DFT results

## amorphous In-Ga-Zn oxide (In:Ga:Zn = 2:1:1), Ga atom (bonded to 4 O; 3.65 Å from the defect) at interstitial H (charge -1; as a hydroxyl; nearest metals In at 2.8 Å, In at 2.8 Å, In at 2.9 Å, In at 3.0 Å and In at 3.1 Å)
HSE06 on r2SCAN geometries results
remark: such values missed their lab check; a learned potential made the glass; it may ionize in a larger cell; metals trap two of the electrons, and in HSE06 such forms are almost never as stable as charge +1; includes a lasting rearrangement of the glass
⁷¹Ga quadrupolar coupling constant C_Q: -12.3 MHz

## reduced-density amorphous InGaZnO4 (ρ = 5.24 g cm⁻³), Ga atom (neighbours O at 1.86, 1.89 and 1.91 Å; H at 1.63 Å; nearest metal Zn at 2.69 Å; 1.63 Å from the defect) at an O vacancy holding one H (charge -1; as H on metal; the missing O was bonded to 1 In, 1 Ga and 1 Zn; nearest metals In at 1.5 Å, Ga at 1.7 Å, Zn at 1.9 Å, Zn at 3.4 Å and Zn at 3.4 Å)
LAK on r2SCAN geometries results
remark: such values missed their lab check; a learned potential made the glass; metals trap two of the electrons, and in HSE06 such forms are almost never as stable as charge +1
⁷¹Ga quadrupolar coupling constant C_Q: 30.6 MHz
quadrupolar asymmetry parameter η_Q: 0.34

## amorphous 3:1:2 indium-gallium-zinc oxide, Ga atom (bonded to 4 O; 3.64 Å from the defect) at interstitial H (charge -1; as H on metal; nearest metals Zn at 1.8 Å, In at 1.9 Å, In at 2.8 Å, Zn at 3.1 Å and Ga at 3.3 Å)
r²SCAN results
remark: such values missed their lab check; a learned potential made the glass; usually not the lowest form at this charge
⁷¹Ga quadrupolar coupling constant C_Q: 25.6 MHz
quadrupolar asymmetry parameter η_Q: 0.49

## amorphous 1:4:1 indium-gallium-zinc oxide, Ga atom (bonded to 5 O at 1.84 to 2.00 Å), quenched sample no. 2, free of defects
LAK on r2SCAN geometries results
remark: such values missed their lab check; a learned potential made the glass
⁷¹Ga quadrupolar coupling constant C_Q: 15.0 MHz

## amorphous 1:1:2 indium-gallium-zinc oxide, Ga atom (bonded to 5 O; to 4 O without the defect; 3.80 Å from the defect) at an O vacancy (charge 0; the missing O was bonded to 2 Ga and 1 Zn; nearest metals Ga at 1.5 Å, Ga at 1.8 Å, Ga at 3.2 Å, Zn at 3.3 Å and Zn at 3.4 Å)
HSE06 on r2SCAN geometries results
remark: such values missed their lab check; a learned potential made the glass; includes a lasting rearrangement of the glass
⁷¹Ga quadrupolar coupling constant C_Q: 13.2 MHz

## Ga2O3 with an amorphous structure, Ga atom (bonded to 5 O; 3.78 Å from the defect) at an O vacancy holding two H (charge +2; as one H on metal and a hydroxyl; the missing O was bonded to 3 Ga; nearest metals Ga at 1.8 Å, Ga at 1.9 Å, Ga at 2.2 Å, Ga at 2.8 Å and Ga at 2.9 Å)
r²SCAN results
remark: such values missed their lab check; a learned potential made the glass
⁷¹Ga quadrupolar coupling constant C_Q: -18.6 MHz
quadrupolar asymmetry parameter η_Q: 0.63

## amorphous gallium zinc oxide with an atomic Ga:Zn ratio of 2:1, Ga atom (bonded to 4 O; 3.60 Å from the defect) at interstitial H (charge -1; as a hydroxyl; nearest metals Ga at 2.5 Å, Ga at 2.5 Å, Zn at 2.6 Å, Zn at 2.7 Å and Ga at 3.1 Å)
HSE06 on r2SCAN geometries results
remark: such values missed their lab check; a learned potential made the glass; metals trap two of the electrons, and in HSE06 such forms are almost never as stable as charge +1; includes a lasting rearrangement of the glass; the sign means little, as η is near 1
⁷¹Ga quadrupolar coupling constant C_Q: -6.4 MHz

## amorphous 2:2:1 indium-gallium-zinc oxide, Ga atom (bonded to 5 O; 3.82 Å from the defect) at interstitial H (charge -1; as a hydroxyl; nearest metals Zn at 2.4 Å, Ga at 2.5 Å, In at 2.5 Å, In at 3.0 Å and Ga at 3.2 Å)
r²SCAN results
remark: such values missed their lab check; a learned potential made the glass; it may ionize in a larger cell; metals trap two of the electrons, and in HSE06 such forms are almost never as stable as charge +1
⁷¹Ga quadrupolar coupling constant C_Q: -9.7 MHz
quadrupolar asymmetry parameter η_Q: 0.33

## amorphous indium gallium oxide with an atomic In:Ga ratio of 1:5, Ga atom (bonded to 4 O; 2.68 Å from the defect) at interstitial H (charge +1; as a hydroxyl; nearest metals Ga at 2.3 Å, Ga at 2.6 Å, Ga at 2.6 Å, Ga at 2.7 Å and Ga at 2.9 Å)
LAK on r2SCAN geometries results
remark: such values missed their lab check; a learned potential made the glass
⁷¹Ga quadrupolar coupling constant C_Q: 19.2 MHz

## amorphous indium gallium oxide with an atomic In:Ga ratio of 1:1, Ga atom (bonded to 4 O; 2.88 Å from the defect) at an O vacancy holding one H (charge -1; as H on metal; the missing O was bonded to 1 In and 2 Ga; nearest metals In at 1.5 Å, Ga at 1.7 Å, Ga at 2.7 Å, Ga at 3.5 Å and In at 3.7 Å)
LAK on r2SCAN geometries results
remark: such values missed their lab check; a learned potential made the glass; metals trap two of the electrons, and in HSE06 such forms are almost never as stable as charge +1
⁷¹Ga quadrupolar coupling constant C_Q: 31.2 MHz

## amorphous gallium zinc oxide with an atomic Ga:Zn ratio of 5:1, Ga atom (bonded to 5 O; 3.63 Å from the defect) at interstitial H (charge -1; as H on metal; nearest metals Zn at 1.7 Å, Ga at 1.7 Å, Zn at 3.1 Å, Ga at 3.2 Å and Zn at 3.2 Å)
HSE06 on r2SCAN geometries results
remark: such values missed their lab check; a learned potential made the glass; usually not the lowest form at this charge; includes a lasting rearrangement of the glass
⁷¹Ga quadrupolar coupling constant C_Q: 13.0 MHz

## amorphous Ga-Zn oxide (Ga:Zn = 1:2), Ga atom (bonded to 4 O at 1.78 to 1.88 Å), defect-free, quenched sample 2
r²SCAN results
remark: such values missed their lab check; a learned potential made the glass
⁷¹Ga quadrupolar coupling constant C_Q: 26.5 MHz
quadrupolar asymmetry parameter η_Q: 0.63

## amorphous 4:2:3 indium-gallium-zinc oxide, Ga atom (bonded to 4 O at 1.79 to 1.88 Å), quenched sample no. 2, free of defects
r2SCAN with semicore states results
remark: such values missed their lab check; a learned potential made the glass
⁷¹Ga quadrupolar coupling constant C_Q: -20.9 MHz

## amorphous 1:1:4 indium-gallium-zinc oxide, Ga atom (bonded to 4 O; 3.38 Å from the defect) at an O vacancy holding one H (charge -1; as H on metal; the missing O was bonded to 2 Ga and 1 Zn; nearest metals Ga at 1.8 Å, Zn at 1.9 Å, Ga at 2.7 Å, Ga at 3.1 Å and Ga at 3.4 Å)
LAK on r2SCAN geometries results
remark: such values missed their lab check; a learned potential made the glass; it may ionize in a larger cell; metals trap two of the electrons, and in HSE06 such forms are almost never as stable as charge +1
⁷¹Ga quadrupolar coupling constant C_Q: 30.9 MHz

## amorphous indium gallium oxide with an atomic In:Ga ratio of 2:1, Ga atom (bonded to 5 O; 2.57 Å from the defect) at interstitial H (charge +1; as a hydroxyl; nearest metals Ga at 2.5 Å, Ga at 2.6 Å, Ga at 2.6 Å, In at 2.8 Å and In at 2.9 Å)
HSE06 on r2SCAN geometries results
remark: such values missed their lab check; a learned potential made the glass
⁷¹Ga quadrupolar coupling constant C_Q: -5.2 MHz

## amorphous indium gallium oxide with an atomic In:Ga ratio of 1:2, Ga atom (bonded to 5 O at 1.87 to 2.10 Å), quenched sample no. 1, free of defects
HSE06 on r2SCAN geometries results
remark: such values missed their lab check; a learned potential made the glass
⁷¹Ga quadrupolar coupling constant C_Q: -24.0 MHz